With r2SCAN on r2SCAN+rVV10 geometries, we obtain for a surface Ga atom (bonded to 3 As, and to N of the adsorbate; 0.6 Å below the adsorbate-free surface's top heavy atom) beside intact adsorbed NH3 on bare In0.5Ga0.5As(110) (coverage 0.69 per nm²) (remark: the alloy is an ordered stand-in) a Bader charge of Ga (ground state) of 0.84 e and a Bader charge of Ga (with the core hole, counting its charge) of 0.79 e.

With r2SCAN, we obtain for an arsenic–zinc defect pair (As_N–Zn_Ga) in gallium nitride (GaN) (charge -1) a Bader charge of Ga (mean over 2 atoms 3.7 Å from the defect's centre) of 1.61 e and a Bader charge of Ga (mean over 2 atoms 3.9 Å from the defect's centre) of 1.61 e.

With r2SCAN on r2SCAN+rVV10 geometries, we obtain for a Ga atom (bonded to 3 C, and to O of the surface) of intact adsorbed Ga(iPr)3 on α-cristobalite SiO2(101) with 4.9 Q³ silanols/nm² (coverage 0.61 per nm²) a Bader charge of Ga (ground state) of 1.27 e, a Bader charge of Ga (with the core hole, counting its charge) of 1.50 e and an adsorbate's gain of Bader electrons with the core hole (which overstates the charge transfer) of 0.09.

With r2SCAN, we obtain for an Ga atom inserted into amorphous Ta2O5 (charge +3, mean over cells) (remark: a learned potential made the glass) a Bader charge of Ga (at the transition state of migration) of 1.95 e, a net spin moment (at the transition state of migration) of 0.0 μB, a distance from Ga to its nearest atom (at the transition state of migration) of 1.81 Å and a strain energy of the glass (at the transition state of migration) of 5.14 eV.

Calculations on arsenic on the gallium site (As_Ga) in gallium phosphide (GaP) (charge +2, atom: Ga with 4 P at 2.34 to 2.42 Å, 3.9 Å from the defect) with r2SCAN (remark: metastable, as the same atoms form a lower defect) yield a Bader charge of Ga (ground state) of 0.80 e and a change in the Bader charge of Ga (from the perfect crystal) of 0.00 e.

With r2SCAN on r2SCAN+rVV10 geometries, we obtain for a Ga atom (in C2H6Ga; bonded to 2 C, and to 2 N of the surface) of the adsorbed product of the step N-H* + GaMe3 → N-GaMe2* + CH4 on fully NH-covered TiN(111), with NH on the N sites that continue the bulk lattice (coverage 1.08 per nm²) (remark: an idealized termination; the product may have lower forms) a Bader charge of Ga (ground state) of 1.42 e.

With r2SCAN, we obtain for Ga migration by the vacancy mechanism in TaN (space group P-62m) (on Ta's site, paired with a vacancy of Ta) a Bader charge of Ga (in the lowest state) of 1.12 e, a magnetic moment of Ga (in the lowest state) of 0 μB, a relaxation volume (in the lowest state) of -0.6 Å³ and a shortest Ga-N distance (in the lowest state) of 1.86 Å.

With r2SCAN, we obtain for a gallium–tantalum defect pair (Ga_Zr–Ta_Zr) in monoclinic zirconia (space group P21/c, monoclinic) (charge 0, atom: Ga with 6 O at 1.92 to 2.22 Å, part of the defect) a Bader charge of Ga (ground state) of 1.99 e.

Calculations on amorphous Ru37Ta37N26 with one Ru atom replaced by Ga (mean over sites) with r2SCAN (remark: a learned potential made the glass) yield a Bader charge of Ga of -0.04 e, a Bader volume of Ga of 14.1 Å³, a magnetic moment of Ga of 0 μB and a distance from Ga to its nearest atom of 2.55 Å.

Calculations on a gallium–silicon defect pair (Ga_Al–Si_Al) in aluminum nitride (AlN) (charge -1, atom: Ga with 4 N at 2.08 to 2.62 Å, part of the defect) with r2SCAN yield a Bader charge of Ga (ground state) of 0.56 e.

Calculations on amorphous Ni55W45 with one Ni atom replaced by Ga (mean over sites) with r2SCAN (remark: a learned potential made the glass) yield a Bader charge of Ga of 0.03 e, a Bader volume of Ga of 12.1 Å³, a magnetic moment of Ga of 0 μB and a distance from Ga to its nearest atom of 2.34 Å.

With r2SCAN, we obtain for iridium on the gallium site (Ir_Ga) in gallium arsenide (GaAs) (charge +2, atom: Ga with 4 As at 2.44 to 2.52 Å, 4.0 Å from the defect) a Bader charge of Ga (ground state) of 0.65 e and a change in the Bader charge of Ga (from the perfect crystal) of -0.02 e.

Calculations on a gallium–antimony divacancy (V_Ga–V_Sb) in gallium antimonide (GaSb) (charge 0, atom: Ga with 3 Sb at 2.60 to 2.62 Å, 3.2 Å from the defect) with r2SCAN yield a Bader charge of Ga (ground state) of 0.31 e.